Computed values

Q: What does RPBE//rev-vdW-DF2 give for the reaction Rh(cod)(Cp)* → Rh(Cp)* + cod* on Rh(211) precovered with 7.3 CO per nm² (1.78 nm² cell, cod: 1,5-cyclooctadiene) (remark: the barrier may be far too high, as the path may not begin at the reactant's lowest pose; DFT didn't follow the whole path; the clean surface's value is doubtful)?
A: The ΔE_TS relative to the clean surface (gas-phase reference for both) is 3.28 eV.

Task: estimate the RPBE//rev-vdW-DF2 result for the conversion of surface-bound H2O to surface-bound OH and one H adatom on Ru(10-15) with acac preadsorbed at an areal density of 1.8 nm⁻² (1.69 nm² cell, acac: acetylacetonate) (remark: the clean surface's cell may differ in width).
Answer: ΔE_TS relative to the clean surface (gas-phase reference for both) 0.20 eV